Simulation summary

We ran r²SCAN on hexagonal CdS and found that its lowest zone-centre optic mode frequency (negative when imaginary) is 42.33 cm-1.